1. BaCu2Te2 in P-3m1, No. 164: GGA-PBEsol (remark: doubtful: the cell is unstable against strain in DFT) elastic stiffness coefficient c11 95.24 GPa, elastic stiffness coefficient c12 36.17 GPa, elastic stiffness coefficient c13 33.32 GPa, elastic stiffness coefficient c33 92.53 GPa, elastic stiffness coefficient c44 -29.11 GPa
2. Sc2GaAl2N5 in I-4m2, No. 119: GGA-PBEsol cell volume per atom 12 Å3/atom